Simulation summary

Mo₆InAs (Pm3̄, #200), point defect Hg_In, 1 out of 4 / DFT-PBEsol / substitution energy: 0.52 eV
Al₂PAs (R3m, #160), point defect Mg_Al (next to 1 As and 3 P), 1 out of 14 / DFT-PBEsol / substitution energy: 0.94 eV
SiGe (P2₁, #4), point defect Ga_Si (site 7 of 8), 1 out of 16 / MACE-MPA-0 (machine-learned potential) / substitution energy: 0.15 eV
W₄SSe₇ (P3m1, #156), point defect Ga_W (site 1 of 4), 1 out of 12 / MACE-MPA-0+D3(BJ) (machine-learned potential) / substitution energy: 2.42 eV
WTi3O8 (Cmmm), V substituting for Ti (site 1 of 2), 1 in 6 / DFT-PBE / substitution energy: 1.60 eV
Bi2Sb2Se3Te3 (R3m), As substituting for Te (site 2 of 3), 1 in 12 / PET-OMat-S+D3(BJ) (machine-learned potential) / substitution energy: 0.63 eV
In₃P₂Sb (P3m1, #156), point defect O_P (site 1 of 2), 1 out of 8 / PBE+D4 (remark: doubtful: it includes the strain energy of another functional's geometry) / substitution energy: -1.00 eV
MoWO₆ (P4mm, #99), point defect Nb_Mo, 1 out of 4 / DFT-PBE / substitution energy: -0.81 eV